Relaxed structures from a DFT study of the ligand transfer Cl* + HCOOH → HCOO* + HCl, which hands HCOO to the added Co atom (originally bonded to 4 Cl) on CoCl2(10-14) with one added CoCl2 unit

They can include metastable forms and reference structures, such as a clean host or a free molecule. Learned potentials proposed many of the starting structures, and made any amorphous part.

A slab (1 C, 50 Cl, 25 Co, 2 H and 2 O atoms, net moment 75 μB), relaxed in r2SCAN+rVV10 with the first 18 atoms held:
80
Lattice="12.6963 0 0 4.9352 11.6979 0 0 0 25" pbc="T T F"
Cl 12.586 0.162 6.004
Cl 2.826 2.115 6
Cl 5.766 4.064 6.002
Cl 8.706 6.013 6.003
Cl 11.646 7.96 6.004
Cl 14.584 9.909 6.005
Cl 7.898 0.851 6.411
Cl 10.836 2.801 6.411
Cl 13.774 4.753 6.413
Cl 4.016 6.702 6.414
Cl 6.955 8.65 6.414
Cl 9.894 10.598 6.411
Co 10.335 0.365 6.519
Co 13.272 2.317 6.518
Co 3.514 4.268 6.518
Co 6.454 6.216 6.52
Co 9.395 8.165 6.52
Co 12.332 10.114 6.519
Co 7.795 1.001 8.82
Co 10.732 2.959 8.819
Co 13.666 4.924 8.83
Co 3.901 6.869 8.839
Co 6.845 8.811 8.824
Co 9.796 10.752 8.82
Cl 10.197 0.571 8.856
Cl 5.414 1.406 8.865
Cl 13.135 2.537 8.853
Cl 8.348 3.353 8.865
Cl 3.369 4.489 8.856
Cl 11.286 5.318 8.877
Cl 6.306 6.43 8.855
Cl 14.216 7.28 8.911
Cl 9.256 8.372 8.854
Cl 4.457 9.212 8.897
Cl 12.2 10.315 8.859
Cl 7.416 11.157 8.866
Cl 7.726 1.098 11.264
Co 5.348 1.508 11.308
Cl 2.956 1.946 11.283
Cl 10.665 3.046 11.259
Co 8.281 3.438 11.308
Cl 5.88 3.886 11.283
Cl 13.597 5.011 11.279
Co 11.214 5.395 11.317
Cl 8.81 5.818 11.264
Cl 3.845 6.959 11.291
Cl 6.802 8.9 11.263
Co 4.416 9.314 11.349
Cl 9.738 10.853 11.264
Co 7.362 11.254 11.312
Cl 4.977 11.693 11.266
Co 14.148 7.379 11.359
Cl 11.731 7.767 11.397
Cl 14.725 9.73 11.467
Co 12.566 0.213 13.594
Co 2.793 2.142 13.622
Co 5.7 4.078 13.618
Co 8.598 6.009 13.579
Cl 5.245 1.664 13.735
Cl 8.151 3.599 13.728
Cl 7.274 11.429 13.724
Cl 11.058 5.464 13.756
Cl 14.037 7.471 13.774
Co 11.619 7.845 13.788
Cl 4.436 9.488 13.77
Co 14.721 9.86 13.936
Cl 10.313 0.461 13.95
Cl 12.201 10.231 13.999
Cl 13.248 2.354 14.149
Cl 3.46 4.295 14.141
Cl 6.372 6.23 14.138
Cl 9.287 8.153 14.07
O 11.736 7.926 15.984
Co 12.5 9.81 16.229
Cl 14.72 9.727 16.318
H 10.678 6.275 16.494
C 10.998 7.285 16.758
O 10.573 7.709 17.887
Cl 11.359 10.549 17.944
H 10.835 8.685 18.034

A slab (1 C, 50 Cl, 25 Co, 2 H and 2 O atoms, net moment 75 μB), relaxed in r2SCAN+rVV10 with the first 18 atoms held:
80
Lattice="12.6963 0 0 4.9352 11.6979 0 0 0 25" pbc="T T F"
Cl 12.586 0.162 6.004
Cl 2.826 2.115 6
Cl 5.766 4.064 6.002
Cl 8.706 6.013 6.003
Cl 11.646 7.96 6.004
Cl 14.584 9.909 6.005
Cl 7.898 0.851 6.411
Cl 10.836 2.801 6.411
Cl 13.774 4.753 6.413
Cl 4.016 6.702 6.414
Cl 6.955 8.65 6.414
Cl 9.894 10.598 6.411
Co 10.335 0.365 6.519
Co 13.272 2.317 6.518
Co 3.514 4.268 6.518
Co 6.454 6.216 6.52
Co 9.395 8.165 6.52
Co 12.332 10.114 6.519
Co 7.795 1.011 8.816
Co 10.732 2.955 8.819
Co 13.669 4.912 8.819
Co 3.912 6.863 8.835
Co 6.847 8.816 8.834
Co 9.783 10.764 8.819
Cl 10.2 0.569 8.859
Cl 5.41 1.416 8.863
Cl 13.134 2.523 8.855
Cl 8.351 3.365 8.863
Cl 3.374 4.479 8.853
Cl 11.288 5.312 8.87
Cl 6.313 6.432 8.857
Cl 14.228 7.268 8.888
Cl 9.251 8.38 8.854
Cl 4.465 9.217 8.914
Cl 12.193 10.325 8.855
Cl 7.395 11.163 8.894
Cl 7.734 1.113 11.248
Co 5.358 1.514 11.306
Cl 2.96 1.948 11.287
Cl 10.667 3.051 11.254
Co 8.285 3.465 11.306
Cl 5.89 3.898 11.313
Cl 13.603 4.994 11.263
Co 11.218 5.391 11.312
Cl 8.823 5.846 11.303
Cl 3.848 6.931 11.283
Co 14.154 7.34 11.329
Cl 11.744 7.772 11.311
Cl 6.808 8.902 11.286
Cl 9.73 10.857 11.258
Co 7.352 11.263 11.347
Co 4.414 9.299 11.357
Cl 14.714 9.68 11.439
Cl 4.966 11.668 11.454
Co 2.842 2.15 13.619
Co 8.684 6.015 13.647
Co 11.605 7.953 13.649
Cl 5.282 1.65 13.712
Cl 8.215 3.591 13.719
Co 5.786 4.056 13.671
Cl 11.111 5.519 13.736
Cl 13.974 7.406 13.778
Cl 4.379 9.364 13.773
Cl 7.352 11.443 13.783
Co 12.686 0.067 13.894
Cl 10.195 0.448 13.867
Co 14.71 9.688 13.891
Cl 12.226 10.256 13.872
Cl 13.235 2.413 13.971
Cl 3.527 4.271 14.192
Cl 6.451 6.218 14.184
Cl 9.394 8.166 14.206
Co 13.446 11.582 15.436
H 12.064 2.193 15.827
O 17.557 11.602 15.907
Cl 14.587 9.808 16.263
Cl 7.603 1.406 16.624
O 11.811 1.846 16.713
C 12.146 0.589 16.803
H 11.96 0.173 17.796

A slab (1 C, 50 Cl, 25 Co, 2 H and 2 O atoms, net moment 75 μB), relaxed in r2SCAN+rVV10 with the first 18 atoms held:
80
Lattice="12.6963 0 0 4.9352 11.6979 0 0 0 25" pbc="T T F"
Cl 12.586 0.162 6.004
Cl 2.826 2.115 6
Cl 5.766 4.064 6.002
Cl 8.706 6.013 6.003
Cl 11.646 7.96 6.004
Cl 14.584 9.909 6.005
Cl 7.898 0.851 6.411
Cl 10.836 2.801 6.411
Cl 13.774 4.753 6.413
Cl 4.016 6.702 6.414
Cl 6.955 8.65 6.414
Cl 9.894 10.598 6.411
Co 10.335 0.365 6.519
Co 13.272 2.317 6.518
Co 3.514 4.268 6.518
Co 6.454 6.216 6.52
Co 9.395 8.165 6.52
Co 12.332 10.114 6.519
Co 7.803 1 8.819
Co 10.735 2.95 8.819
Co 13.669 4.916 8.82
Co 3.907 6.875 8.84
Co 6.835 8.82 8.834
Co 9.786 10.756 8.819
Cl 10.205 0.564 8.859
Cl 5.42 1.406 8.86
Cl 13.137 2.523 8.853
Cl 8.353 3.354 8.864
Cl 3.377 4.488 8.853
Cl 11.286 5.301 8.863
Cl 6.307 6.441 8.859
Cl 14.23 7.272 8.895
Cl 9.241 8.38 8.855
Cl 4.454 9.228 8.921
Cl 12.195 10.32 8.856
Cl 7.396 11.164 8.883
Cl 2.971 1.944 11.245
Cl 7.743 1.102 11.258
Co 5.373 1.498 11.298
Cl 10.665 3.043 11.263
Co 8.285 3.454 11.306
Cl 5.888 3.886 11.281
Cl 13.603 4.986 11.256
Co 11.215 5.389 11.307
Cl 8.808 5.827 11.281
Cl 3.849 6.958 11.294
Co 14.151 7.346 11.347
Cl 11.739 7.753 11.259
Cl 6.785 8.923 11.291
Cl 9.727 10.853 11.26
Co 7.35 11.265 11.328
Cl 0.028 0.014 11.419
Co 4.389 9.327 11.377
Cl 14.699 9.704 11.473
Co 2.919 2.207 13.552
Co 5.807 4.126 13.62
Co 8.698 6.055 13.622
Co 11.601 7.996 13.587
Cl 5.289 1.673 13.714
Cl 8.19 3.605 13.733
Cl 11.089 5.535 13.72
Co 12.677 0.156 13.818
Cl 13.977 7.38 13.759
Cl 4.35 9.472 13.791
Cl 7.334 11.479 13.773
Co 14.567 9.746 13.944
Cl 12.246 10.166 13.933
Cl 10.262 0.503 14.003
Cl 13.325 2.481 14.005
Cl 3.557 4.33 14.149
Cl 6.455 6.276 14.141
Cl 9.365 8.204 14.14
H 1.159 1.991 15.89
O 12.55 0.069 15.989
Co 10.468 0.031 16.247
Cl 14.65 9.637 16.319
O 1.271 1.6 16.805
C 0.494 0.584 16.927
Cl 10.285 1.494 17.809
H 0.434 0.18 17.938

A slab (50 Cl and 25 Co atoms, net moment 75 μB), relaxed in r2SCAN+rVV10 with the first 18 atoms held:
75
Lattice="12.6963 0 0 4.9352 11.6979 0 0 0 25" pbc="T T F"
Cl 12.586 0.162 6.004
Cl 2.826 2.115 6
Cl 5.766 4.064 6.002
Cl 8.706 6.013 6.003
Cl 11.646 7.96 6.004
Cl 14.584 9.909 6.005
Cl 7.898 0.851 6.411
Cl 10.836 2.801 6.411
Cl 13.774 4.753 6.413
Cl 4.016 6.702 6.414
Cl 6.955 8.65 6.414
Cl 9.894 10.598 6.411
Co 10.335 0.365 6.519
Co 13.272 2.317 6.518
Co 3.514 4.268 6.518
Co 6.454 6.216 6.52
Co 9.395 8.165 6.52
Co 12.332 10.114 6.519
Co 7.789 1.015 8.82
Co 10.727 2.961 8.82
Co 13.669 4.912 8.825
Co 3.914 6.856 8.838
Co 6.847 8.811 8.825
Co 9.789 10.761 8.821
Cl 10.193 0.573 8.857
Cl 5.405 1.415 8.871
Cl 13.133 2.528 8.853
Cl 8.346 3.366 8.872
Cl 3.375 4.478 8.855
Cl 11.288 5.315 8.875
Cl 6.314 6.428 8.857
Cl 14.231 7.266 8.898
Cl 9.254 8.378 8.854
Cl 4.46 9.207 8.898
Cl 12.196 10.326 8.857
Cl 7.404 11.16 8.876
Cl 7.723 1.111 11.256
Co 5.341 1.516 11.317
Cl 2.937 1.94 11.307
Cl 10.667 3.053 11.259
Co 8.282 3.46 11.321
Cl 5.88 3.892 11.319
Cl 13.604 4.993 11.27
Co 11.218 5.398 11.32
Cl 8.822 5.844 11.307
Cl 3.856 6.941 11.293
Co 14.16 7.341 11.339
Cl 11.755 7.778 11.317
Cl 6.799 8.9 11.27
Co 4.419 9.302 11.34
Cl 9.728 10.855 11.26
Co 7.354 11.254 11.322
Cl 4.952 11.687 11.318
Cl 14.73 9.688 11.452
Co 12.606 0.185 13.661
Cl 5.254 1.639 13.724
Co 2.831 2.133 13.655
Cl 8.2 3.593 13.726
Co 5.769 4.058 13.678
Cl 11.116 5.523 13.735
Co 8.685 6.017 13.654
Co 11.616 7.949 13.66
Cl 7.278 11.4 13.736
Cl 13.996 7.406 13.776
Cl 4.422 9.478 13.778
Cl 10.234 0.483 13.898
Co 14.732 9.686 13.905
Cl 12.267 10.251 13.9
Cl 13.264 2.313 14.199
Cl 3.511 4.277 14.175
Cl 6.445 6.224 14.174
Cl 9.4 8.172 14.196
Co 13.484 11.575 15.495
Cl 14.659 9.803 16.259
Cl 7.541 1.393 16.595

A slab (1 C, 49 Cl, 25 Co, 1 H and 2 O atoms, net moment 75 μB), relaxed in r2SCAN+rVV10 with the first 18 atoms held:
78
Lattice="12.6963 0 0 4.9352 11.6979 0 0 0 25" pbc="T T F"
Cl 12.586 0.162 6.004
Cl 2.826 2.115 6
Cl 5.766 4.064 6.002
Cl 8.706 6.013 6.003
Cl 11.646 7.96 6.004
Cl 14.584 9.909 6.005
Cl 7.898 0.851 6.411
Cl 10.836 2.801 6.411
Cl 13.774 4.753 6.413
Cl 4.016 6.702 6.414
Cl 6.955 8.65 6.414
Cl 9.894 10.598 6.411
Co 10.335 0.365 6.519
Co 13.272 2.317 6.518
Co 3.514 4.268 6.518
Co 6.454 6.216 6.52
Co 9.395 8.165 6.52
Co 12.332 10.114 6.519
Co 7.797 0.999 8.818
Co 10.732 2.961 8.82
Co 13.663 4.927 8.834
Co 3.9 6.869 8.838
Co 6.846 8.811 8.82
Co 9.798 10.749 8.82
Cl 10.198 0.571 8.855
Cl 5.414 1.404 8.859
Cl 13.134 2.539 8.853
Cl 8.348 3.351 8.862
Cl 3.366 4.49 8.856
Cl 11.287 5.32 8.889
Cl 6.305 6.43 8.854
Cl 14.215 7.28 8.919
Cl 9.258 8.371 8.855
Cl 4.457 9.213 8.891
Cl 12.201 10.313 8.859
Cl 7.417 11.157 8.863
Cl 7.723 1.094 11.26
Co 5.345 1.51 11.299
Cl 2.954 1.946 11.277
Cl 10.663 3.041 11.259
Co 8.278 3.435 11.304
Cl 5.873 3.884 11.277
Cl 13.597 5.01 11.289
Co 11.209 5.392 11.336
Cl 8.801 5.809 11.26
Cl 3.849 6.961 11.29
Cl 6.803 8.903 11.258
Co 4.421 9.316 11.339
Cl 9.739 10.854 11.262
Co 7.364 11.254 11.306
Cl 4.978 11.696 11.265
Co 14.153 7.376 11.372
Cl 11.743 7.763 11.432
Cl 14.731 9.735 11.464
Co 12.587 0.225 13.591
Co 2.805 2.154 13.614
Co 5.718 4.089 13.612
Co 8.625 6.024 13.58
Cl 5.243 1.661 13.729
Cl 8.143 3.589 13.72
Cl 7.277 11.435 13.722
Cl 11.031 5.45 13.764
Cl 14.064 7.488 13.789
Co 11.626 7.8 13.844
Cl 4.449 9.487 13.76
Co 14.743 9.858 13.918
Cl 10.334 0.458 13.979
Cl 9.281 8.194 13.99
Cl 12.246 10.264 14.005
Cl 13.261 2.367 14.144
Cl 3.48 4.302 14.144
Cl 6.396 6.235 14.149
O 11.765 7.912 15.928
Co 12.653 9.86 16.203
Cl 14.829 9.732 16.361
C 10.878 8.338 16.735
H 10.014 7.72 16.995
O 11.018 9.48 17.242
